optB86b-vdW on r²SCAN geometries predicts that a substitutional K atom (K_Mo) in Mo (Im3̄m) (remark: not checked against measurements) has a solution energy (against bulk K) of 5.98 eV.
HISS predicts that substitutional C on the O site adjacent to substitutional Sn on the Hf site (C_O–Sn_Hf) in monoclinic HfO₂ (P2₁/c) (O site with Hf coordination number 3 and average bond distance 2.08 Å, supercell moment 1 μB for charge +1, 2 μB for charge 0) (remark: one charge is never the lowest (negative U); the spin is unsure; such values missed their lab check) has a vertical photoionization energy (electron release from charge 0) of 5.57 eV.